| formula | symmetry | system | theory | remark | result |
|---|---|---|---|---|---|
| rutile titanium(IV) oxide | P42/mnm | H_i–H_i center, charge +1, spin 1/2, about C1 symmetry, nucleus: O with 3 Ti at 1.85 to 2.04 Å, 2.04 Å from the atom with the most spin | r2SCAN on HSE06 geometries | this charge is never the stable one | atomic spin population (Voronoi partitioning) 0.010 electrons |
| amorphous Ga-Zn oxide (Ga:Zn = 1:1) | - | Ga atom (bonded to 4 O; 3.67 Å from the defect) at interstitial H (charge -1; as H on metal; nearest metals Ga at 1.6 Å, Zn at 2.4 Å, Ga at 3.0 Å, Ga at 3.2 Å and Zn at 3.3 Å) | r²SCAN | not checked against measurements; a learned potential made the glass; usually not the lowest form at this charge; without the cell's charged background, about 0.2 eV higher per unit of positive charge; with the core hole its sign may differ | initial-state Ga 1s binding energy relative to the average for gallium in the defect-free film 0.00 eV; defect-induced initial-state shift in the Ga 1s binding energy of the same atom 0.03 eV |